DFT results

a free-standing (10-10) film of 3 cation layers cut from α (corundum, R-3c) Ga2O3 (indexed on a 5.0 × 5.0 × 13.4 Å cell, bare) was studied in PBEsol on r2SCAN+rVV10 geometries (remark: not checked against measurements), where its polymorph energy difference, parent bulk minus β (C2/m) equals 24.7 meV per cation.